We ran HSE on InAl2BAs4 (P3m1) (remark: doubtful: it includes the strain energy of another functional's geometry) and found that its formation energy is -0.19 eV/atom.
We ran r²SCAN on Cu3S2 (No. 155) and found that its volume is 15.1 Å³/atom.
When ordered Hf0.5Zr0.5O2 (No. 31) is calculated with r²SCAN, the highest zone-centre vibration of the computed cell is 698.5 cm⁻¹ and the energy of mixing from HfO2 and ZrO2 in the Pnma structure is 0.415 meV/atom.
We ran r²SCAN on B5N3PAs (No. 44) (+2.25% shear, axes [001] and [100]) and found that its lowest optical phonon at the zone centre (negative if imaginary) is 182.5 cm⁻¹.
When KAuSe2 (No. 127) is calculated with GGA-PBEsol, the lowest optical phonon at the zone centre (negative if imaginary) is 19.97 cm⁻¹.
We ran r²SCAN on Be2AsN3 (No. 36) (under 10 GPa) and found that its static dielectric constant is 8.7.
We ran r²SCAN on MgCd2Zn4O7 (No. 8) (under biaxial strain of +1% in the (001) plane) and found that its calculated band gap is 1.19 eV.
When ordered ZrSi0.75Ge0.25 (No. 6) is calculated with PET-MAD-S 1.6 (machine-learned potential), the bulk modulus is 124 GPa.
We ran HSE on Ni2PtCo (No. 123) (remark: doubtful: the cell isn't fully relaxed) and found that its formation energy is -0.35 eV/atom.
We ran vdW-DF3-opt1 on ordered Cd0.5Mg0.5S0.25Te0.75 (No. 156) and found that its hole mass (harmonic mean over directions) is 0.300 m_e.
We ran HSE on fluorite-type PtAl2 (Fm-3m) (+3.38% shear strain between [001] and [110]) and found that its lowest optical phonon at the zone centre (negative if imaginary) is 228.1 cm⁻¹.
When TaTi3S4Se4 (No. 156) (keeping the TaMo3S4Se4 lattice) is calculated with rVV10, the density of states within about 0.4 eV of the Fermi level is 0.555 states/eV per atom.
When SrPtGe2Si (No. 107) is calculated with N12, the volume is 19.1 Å³/atom.
When ordered CsBr0.75I0.25 (No. 65) is calculated with HSE, the calculated smallest direct gap is 4.996 eV.
When BeCu2Br4 (No. 121) is calculated with GGA-PBEsol, the mean electron effective mass is 0.25 m_e.
When Ta2NbVS8 (No. 25) is calculated with LDA, the calculated band gap is 0.00 eV.